DFT results

GaN, interstitial Co atom (Co_i), charge +1, spin 1, about C3v symmetry, nucleus: Ga with 4 N at 1.94 to 1.96 Å, 3.81 Å from the atom with the most spin, mean of 3 alike | DD-PBE0 on HSE06 geometries | nuclear quadrupole coupling constant (NQCC) of gallium-69: -2.99 MHz | local spin population from Voronoi analysis: 0.001 electrons
β-Ga2O3, Mg–H complex (Mg_Ga–H_i), charge +1, spin 1/2, on the Ga site with 6 O at a mean 2.00 Å, about C1 symmetry, nucleus: Ga with 6 O at 1.93 to 2.11 Å, 2.11 Å from the atom with the most spin | PBEsol on HSE06 geometries | nuclear quadrupole coupling constant (NQCC) of gallium-69: 15.4 MHz | local spin population from Voronoi analysis: -0.005 electrons
InGaZnO4 in P2/m, #10, N–Si complex (NO–SiGa), Ga and Zn ordered in rows, charge +1, spin 1/2, on the O site with 2 Ga and 2 Zn at a mean 2.03 Å, about C1 symmetry, nucleus: Ga with 4 O at 1.86 to 2.15 Å and 1 N at 1.99 Å, 1.99 Å from the atom with the most spin | PBEsol on HSE06 geometries | nuclear quadrupole coupling constant (NQCC) of gallium-69: 11.8 MHz | local spin population from Voronoi analysis: -0.006 electrons